{"formula": "TiAl2", "sg": "Cmmm", "case": "(010) surface, 12.1 Å film", "xc": "WC", "density of states N(E) averaged over approximately EF ± 0.2 eV [states/eV per atom]": 0.463}
{"formula": "WMoS3Se", "sg": "Cm", "case": "two-dimensional structure, N = 2 layers", "xc": "PBE0@PBE", "remark": "doubtful", "E_vac − E_CBM [eV]": 3.87}
{"formula": "CdInAlO4 (cadmium indium aluminum oxide)", "sg": "R3m", "xc": "MACE-MPA-0+D3(BJ) (machine-learned potential)", "average volume per atom [Å3/atom]": 12.4}
{"formula": "SnSi4C2Ge3", "sg": "Cm", "xc": "PET-OMAD-S (machine-learned potential)", "K0 [GPa]": 101}